DFT results

Crystal; Space group; Case; Method; Result
Pd8Al; I4/mmm, no. 139; at 6 GPa; r²SCAN; "a-axis lattice constant 8.195 Å; cell parameter along the c axis 3.838 Å; density ρ 11.32 g/cm3; mean nearest-neighbour (NN) spacing 2.692 Å; shortest Pd–neighbor distance in the first coordination shell 2.679 Å; longest Pd bond length in the first coordination shell 2.789 Å"
SrO2; C2/c, no. 15; +2.25% shear strain between [010] and [001]; M06-SX; calculated bandgap 5.57 eV
C2P2Te3; Pnma, no. 62; -; rVV10; formation energy per atom 0.81 eV per atom
AgCu2Ga5; Cm, no. 8; on the lattice of AgCu2Al5; r²SCAN; D(E) averaged from about 0.2 eV below to about 0.2 eV above E_F 0.289 states/eV per atom